compound, space group, case, theory, result
calcium tin titanium oxide (CaSnTi₂O₆), "P4mm, #99", -, r2SCAN0, calculated smallest direct gap 4.426 eV
thallium chromium fluoride (TlCrF₆), "R3̄, #148", -, HISS, largest spin moment on one atom 2.588 μB
ruthenium phosphide (RuP), "Pnma, #62", at 12 GPa, PBEsol+DMFT, largest lasting moment of a d shell in the paramagnet 0.131 μB; largest instantaneous moment of a d shell 1.444 μB; mass enhancement of the quasiparticles 1.199
TaNbCr4Mo2, P-4m2, -, PET-OMat-S (machine-learned potential), lowest optical phonon at the zone centre (negative if imaginary) 122.9 cm⁻¹
titanium germanide (TiGe₂), "I4/mmm, #139", on the lattice of WGe2, r2SCAN meta-GGA, density of states within about 0.2 eV of the Fermi level 0.795 states/eV per atom; mean Fermi velocity 4.792 10⁵ m/s
ZnAuAg₃ intermetallic, "Cm, #8", -, GGA-PBEsol, volume 16.2 Å³ per atom
SnPt3Se8, P-3m1, -, r2SCAN+D3(BJ), formation energy -0.44 eV per atom
CdGeMg2O4, Pmm2, -, rev-vdW-DF2, median energy of the optical transitions 4.172 eV